Calculated properties

PBE0 predicts that Ca₂Si₂As₂PBr₃ [Cm, no. 8] (remark: doubtful: it includes the strain energy of another functional's geometry) has an energy of mixing from Ca2Si2As3Br3 and Ca2Si2P3Br3 in the Cm structure of -4.299 meV/atom.